Crystal  System  Theory  Remark  Reaction energy (each species adsorbed separately) [eV]
the reaction Ru(acac)2* + H* → Ru(acac)* + Hacac* on Ru(10-15)  Hacac: acetylacetone (enol), acac: acetylacetonate  r2SCAN+rVV10//rev-vdW-DF2  this method puts whole depositions too far uphill  0.07